Calculated properties

PrCu2Si2 in #139 by DFT (r2SCAN) → bulk elastic modulus 118 GPa
LiInMo3O8 in #156 by r²SCAN+U → bulk elastic modulus 191 GPa
orthorhombic perovskite ErRhO3 by DFT (r2SCAN) → bulk elastic modulus 212 GPa
2H-YCuO2 in P63/mmc by DFT (r2SCAN) → bulk elastic modulus 128 GPa
BaZn3S4 in #119 by DFT (r2SCAN) → bulk elastic modulus 68 GPa
holmium orthotantalate (HoTaO4) in #13 by DFT (r2SCAN) → bulk elastic modulus 164 GPa
strontium indium oxide (SrIn2O4) in #227 by DFT (r2SCAN) → bulk elastic modulus 129 GPa
KLa5Ti5O18 in R3 by DFT (r2SCAN) → bulk elastic modulus 170 GPa
Y3Os8B6 in Fmmm by DFT (r2SCAN) → bulk elastic modulus 223 GPa
KAg3S2 in #164 by r²SCAN+rVV10 → bulk elastic modulus 19 GPa
wurtzite lithium fluoride by DFT (r2SCAN) → bulk elastic modulus 58 GPa [measured: LiF (Fm-3m): bulk modulus = 67.1 GPa]
germanium(II) fluoride (GeF2) in #62 by DFT (r2SCAN) → bulk elastic modulus 14 GPa
Nd2CoGaO6 in #148, no spin by r²SCAN+U → bulk elastic modulus 202 GPa
RbKO in #166 by r²SCAN+rVV10 → bulk elastic modulus 31 GPa
GdFe3B2 in #191 by DFT (r2SCAN) → bulk elastic modulus 166 GPa
DyIr2Ga3 in P6/mmm by DFT (PBEsol) → bulk elastic modulus 160 GPa
SnGeF6 in P3 by DFT (r2SCAN) → bulk elastic modulus 34 GPa
magnesium metavanadate (MgV2O6) in #5 by r²SCAN+rVV10 → bulk elastic modulus 12 GPa
NaPd2In in #65, no spin by DFT (r2SCAN) → bulk elastic modulus 96 GPa
Ba2CaMoO6 in Fm-3m by r²SCAN+rVV10 → bulk elastic modulus 128 GPa
CaAl2ThO6 in #31 by DFT (r2SCAN) → bulk elastic modulus 195 GPa
Fe4ZnB4 in Pmmn by DFT (r2SCAN) → bulk elastic modulus 210 GPa
CaCuF4 in #140 by r²SCAN+rVV10 → bulk elastic modulus 92 GPa
NaLiBeI4 in #82 by r²SCAN+rVV10 → bulk elastic modulus 13 GPa
bismuth orthotantalate (BiTaO4) in #13 by DFT (r2SCAN) → bulk elastic modulus 129 GPa
Ba3AsBr3 in #10 by r²SCAN+rVV10 → bulk elastic modulus 24 GPa
yavapaiite-type BaHf(PO4)2 by DFT (r2SCAN) → bulk elastic modulus 63 GPa
ZnBeSi2O6 in #5 by DFT (r2SCAN) → bulk elastic modulus 79 GPa
ThTiO4 in #14 by DFT (r2SCAN) → bulk elastic modulus 157 GPa
Ac2MgSnO6 in #14 by DFT (r2SCAN) → bulk elastic modulus 138 GPa
SrLa4Ti4O15 in #158 by DFT (r2SCAN) → bulk elastic modulus 154 GPa
NaCaTi2VSiO10 in #5 by DFT (r2SCAN) → bulk elastic modulus 98 GPa